DFT results

Sc₄SbTe₃ in No. 65, Sn replacing Sb (SnSb), substitution level 1/4 by BEEF-vdW -> density of electronic states g(E) within roughly 0.4 eV on either side of the Fermi level 0.706 states/eV per atom